{"compound": "CoNi2Si4Ge2", "space_group": "No. 44", "method": "LDA", "remark": "doubtful: it includes the strain energy of another functional's geometry", "formation energy [eV atom⁻¹]": -0.40}
{"compound": "ordered Ga0.5Al0.5N", "space_group": "No. 156", "system": "neutral vacancy on the Ga sublattice (site 1 of 2), 32-atom supercell, elemental reference states", "method": "LDA", "remark": "doubtful: it includes the strain energy of another functional's geometry", "formation enthalpy [eV]": 7.97}
{"compound": "In2GaAlO6", "space_group": "No. 146", "system": "neutral vacancy on the In sublattice (site 2 of 2), 40-atom supercell, elemental reference states", "method": "vdW-DF-cx", "remark": "doubtful: it includes the strain energy of another functional's geometry", "formation enthalpy [eV]": 7.67}
{"compound": "Si4GeC3", "space_group": "No. 156", "method": "GGA-PBE", "remark": "doubtful: the cell and its end members may not have kept one structure", "excess enthalpy over a mechanical mixture of P63mc SiC and P63mc SiGe [meV per atom]": 241.9}
{"compound": "fluorite-type CoSi2(111) surface", "system": "15.5 Å thin film", "method": "GGA-PBE", "E_surf [J m-2]": 1.47}
{"compound": "Pt2GeSi", "space_group": "Pmn21", "system": "(100) surface, 7.3 Å film", "method": "LDA", "DOS near E_F (about ±0.2 eV) [states/eV per atom]": 0.414}
{"compound": "ferroselite (FeSe2)", "system": "neutral Se self-interstitial, 24-site supercell", "method": "GGA-PBE", "remark": "doubtful", "maximum displacement of a host atom from its unrelaxed position [Å]": 1.810}
{"compound": "Hf3Ge3N8", "space_group": "No. 44", "system": "substitutional C impurity at the N site (next to 2 Ge and 2 Hf), 12.5% C substitution", "method": "r²SCAN", "calculated highest occupied to lowest unoccupied eigenvalue gap [eV]": 0.144}
{"compound": "ordered NbAs0.5P0.5", "space_group": "No. 44", "method": "GGA-PBEsol", "formation energy [eV atom⁻¹]": -0.92}
{"compound": "ordered GaSe0.5S0.5", "space_group": "No. 8", "system": "ultrathin sheet, 1-layer", "method": "PBE+D3", "E_vac − E_CBM [eV]": 3.82}
{"compound": "OsRuAs4(110) surface", "space_group": "No. 10", "system": "5.3 Å thin film", "method": "MACE-MPA-0 (machine-learned potential)", "E_surf [J m-2]": 0.99}
{"compound": "InGa2P3", "space_group": "Cmc21", "method": "HSE06@PBE", "calculated electronic band gap [eV]": 1.88}
{"compound": "MgCuAl2", "space_group": "No. 63", "system": "neutral vacancy on the Al sublattice, 32-site supercell", "method": "GGA-PBEsol", "DOS near E_F (about ±0.4 eV) [states/eV per atom]": 0.309}
{"compound": "Al4P2AsSb", "space_group": "No. 160", "system": "substitutional Se impurity at the Sb site, 1/4 substitution", "method": "PBE0", "remark": "doubtful", "total spin magnetic moment of the cell [μ_B]": 0.250, "largest single-site spin moment (m_max) [μ_B]": 0.014}
{"compound": "O3-NaCrO2", "space_group": "R-3m", "system": "S substituting for O, 1 in 14", "method": "GGA-PBE", "remark": "not the ground state", "total spin magnetic moment of the cell [μ_B]": 21, "largest single-site spin moment (m_max) [μ_B]": 2.798}
{"compound": "CdHgSSe", "space_group": "P3m1", "method": "MACE-MPA-0+D3(BJ) (machine-learned potential)", "elastic tensor component C44 [GPa]": 9.20, "Poisson's ratio (Hill)": 0.397, "longitudinal sound velocity v_l (polycrystalline) [km/s]": 3.157, "transverse acoustic velocity v_T in polycrystalline form [km/s]": 1.307, "Debye temperature derived from elastic moduli [K]": 146.0}